Simulation summary

| Compound | Case | Functional | Remark | Result |
|---|---|---|---|---|
| tetragonal (P42/nmc) HfO2 with Si on 6.25% of the cation sites | clamped to the polar phase's (001) plane at +3% biaxial strain, in its own lowest orientation, one quasi-random Hf30Si2O64 cell | r2SCAN+rVV10 | the tetragonal cell is distorted, and is tetragonal only on average | average Bader charge of Si 3.31 e; average Bader charge of Hf 2.73 e; average Bader charge of O -1.38 e |
| adatom of H on free-standing monolayer MoS2 (2H) under 2% biaxial compression | - | r2SCAN+rVV10 | such values missed their lab check | (+/0) defect level above the top of the valence band 0.99 eV; (+/0) defect level below the bottom of the conduction band 1.04 eV; (+1/0) charge transition level relative to the vacuum level -5.11 eV; (0/-) defect level above the top of the valence band 1.82 eV; (0/-) defect level below the bottom of the conduction band 0.21 eV; (0/-1) charge transition level relative to the vacuum level -4.29 eV |
| single gas-phase pair of neutral Ru and La atoms | lowest state found, referenced to the free atoms | scalar-relativistic ωB97M-V | not checked against measurements | interatomic potential at 1.4 Å 29.71 eV; interatomic potential at 1.5 Å 14.98 eV; interatomic potential at 1.6 Å 5.894 eV; interatomic potential at 1.8 Å -2.637 eV; interatomic potential at 2 Å -4.840 eV |
| a-InGaZnO (In:Ga:Zn = 10:1:1) | mean spectrum of 8 random O atoms, melt-quench model no. 4, without defects, 1 eV smearing, energy calibration from the experimental ZnO peak position | r2SCAN with a full core hole | not checked against measurements; a learned potential made the glass | O K-edge absorption cross section at the 1st of 3 peaks 0.92 Mb; O K-edge absorption cross section at the 2nd of 3 peaks 0.65 Mb; oxygen K-edge X-ray absorption cross section at peak 3 of 3 0.67 Mb |